1. c-diindium trioxide, Cr-for-In substitution, C2 In site, q = 0, 3 unpaired spins, 1×10²⁰ defects/cm³: PBEsol (partly with r2SCAN force constants) + T-matrix and Boltzmann transport (remark: the same calculation in r2SCAN missed its lab check; leaves out scattering by the defect's spin or reorientation; sensitive to a small gap between the defect's levels) lattice thermal conductivity at 300 K (free paths limited by boundaries to 20 nm) 3.46 W/(m K), lattice thermal conductivity at 300 K (free paths limited by boundaries to 100 nm) 5.78 W/(m K), lattice thermal conductivity at 300 K (free paths limited by boundaries to 1000 nm) 9.75 W/(m K)
2. diamond(111), with one H on each top C atom, ordered monolayer of the alkene C20H40 (C-H* + R-CH=CH2 → C-CH2CH2R*, R = octadecyl), 3.65 molecules per nm², 1 per cell: r2SCAN+rVV10 on rev-vdW-DF2 geometries (remark: this kind of calculation missed its lab check; such changes were mostly too negative) change in work function on coating (the step in the vacuum level, with no band bending) -0.34 eV
3. alpha-AlF3(11-20), reaction Al* + 3 F* + SiI4(g) → Al vacancy + AlF2I(g) + SiFI3(g) at a top Al atom (originally bonded to 5 F), cell area 1.39 nm²: ωB97M-V//r2SCAN+rVV10 (remark: r2SCAN+rVV10 missed its lab check on which materials etch) overall reaction energy per atom removed 3.80 eV
4. amorphous indium gallium oxide with an atomic In:Ga ratio of 1:5, O atom (bonded to 1 In and 2 Ga; 3.12 Å from the defect) at an O vacancy with one H 4.1 Å away (charge +1; as H on metal; the missing O was bonded to 3 Ga; the metals nearest to the vacant site are Ga at 2.2 Å, Ga at 2.6 Å, Ga at 2.9 Å, Ga at 3.1 Å and Ga at 3.1 Å): r²SCAN (remark: such values missed their lab check; a learned potential made the glass) quadrupole coupling C_Q of ¹⁷O 5.96 MHz, field-gradient asymmetry η 0.52
5. sapphire (aluminum(III) oxide), W at an interstitial site, spin state with total moment 0 μB for defect charge +4 and 1 μB for defect charge +3: DD-r2SCAN (remark: the same atoms are lower as another defect; a lower electronic state was found; one charge is never the lowest (negative U); the spin is unsure; it has rearranged away from the named sites; such values missed their lab check) relaxation energy (charge +4, from the geometry of charge +3) 1.33 eV, Huang Rhys factor (charge +4, from the geometry of charge +3) 32, effective phonon energy (charge +4, along the +4/+3 configuration coordinate) 33 meV, relaxation energy (charge +3, from the geometry of charge +4) 1.26 eV, Huang Rhys factor (charge +3, from the geometry of charge +4) 30, effective phonon energy (charge +3, along the +4/+3 configuration coordinate) 33 meV
6. reaction IrF* → Ir* + F* on Al/Ir-terminated IrAl(110) precovered with 15.6 Al per nm², A = 1.02 nm²: harmonic transition-state theory on r2SCAN+rVV10//rev-vdW-DF2 (remark: the same calculation in rev-vdW-DF2 missed its lab check on clean surfaces' barriers; the surface itself rearranges; no saddle, as the path falls straight to the products) log10 of the backward rate constant in s⁻¹ (300 °C, per site at unit coverages) 5.0
7. La2O3(0001) (hexagonal phase, clean surface), N atom (bonded to 2 C and Hf, and to La of the surface; one of 3 alike) of intact adsorbed HfCp(NMe2)3, θ = 0.83 nm⁻²: HSE06 ΔSCF on r2SCAN+rVV10 geometries (remark: its lab check passed, but had no case like this; a little less sure, as it converged slowly) core-level N 1s binding energy (from the vacuum level of the adsorbate-free surface, calibrated to one measured line) 402.53 eV
8. RhSi (rhodium monosilicide) (space group Pnma), Cr diffusing by the vacancy mechanism, substitutional on the Rh site, paired with a Rh vacancy, b < a < c setting: PBEsol on r2SCAN geometries (remark: the same calculation in r2SCAN missed its lab check; an upper bound) activation energy of diffusion at a fixed vacancy concentration 2.80 eV
9. diffusion of the O vacancy along the (111) twin boundary in monoclinic HfO2, charge +2: r²SCAN (remark: this method missed its lab check; no finite-size charge correction; the two grains differ in potential) migration barrier (along [1-10]) 1.92 eV, migration barrier (in the plane, perpendicular to [1-10]) 1.92 eV, migration barrier in the easiest direction minus the bulk's 1.12 eV
10. α-quartz silicon(IV) oxide, N-for-O substitution paired with a Hf-for-Si substitution, most stable geometry for each charge state: HSE (remark: the pair may not be bound; the supercell may bias an open shell's anisotropy; not checked against measurements) transition level above the valence band top at a hydrostatic volume change of -1.5% (+1/0) 1.705 eV, transition level above the valence band top at a hydrostatic volume change of +1.5% (+1/0) 1.609 eV, transition level above the valence band top at -2% biaxial strain in the (001) plane (+1/0) 1.771 eV, transition level above the valence band top at +2% biaxial strain in the (001) plane (+1/0) 1.504 eV, transition level above the valence band top at -1% strain under uniaxial stress along [100] in the most favourable orientation (+1/0) 1.725 eV, transition level above the valence band top at +1% strain under uniaxial stress along [100] in the most favourable orientation (+1/0) 1.667 eV
11. aqueous TaO(OH)2-OTaO(OH)2 + F⁻ reaction (Ta–O cleavage, Ta2O5 cluster model), 3 additional explicit waters, etchant concentration 1 mol/L, via initial coordination of the entering group to the metal: ωB97M-V/SMD//B3LYP-D4 (remark: this method missed its lab check; the metal has fewer neighbors than in many solids, so may react far more easily than its film; the metal may hold too few waters; ωB97M-V's barriers on metals are below measured ones; forms with a further bridge, which can be much lower, were left out) zero-point part of the Gibbs energy barrier at 25 °C 1.6 kJ/mol, thermal enthalpy part of the Gibbs energy barrier at 25 °C -1.9 kJ/mol, entropic (-TΔS) part of the Gibbs energy barrier at 25 °C 2.7 kJ/mol
12. zinc blende cadmium(II) telluride, Cd vacancy, most stable geometry for each charge state: HSE (remark: not checked against measurements) change in formation energy at a hydrostatic volume change of -1.5% (charge -2, Fermi level at the valence band top) -120 meV, change in formation energy at a hydrostatic volume change of +1.5% (charge -2, Fermi level at the valence band top) 97 meV, change in formation energy at -2% biaxial strain in the (001) plane in the most favourable orientation (charge -2, Fermi level at the valence band top) -231 meV, change in formation energy at +2% biaxial strain in the (001) plane in the most favourable orientation (charge -2, Fermi level at the valence band top) -101 meV, change in formation energy at -1% strain under uniaxial stress along [110] in the most favourable orientation (charge -2, Fermi level at the valence band top) -107 meV, change in formation energy at +1% strain under uniaxial stress along [110] in the most favourable orientation (charge -2, Fermi level at the valence band top) -24 meV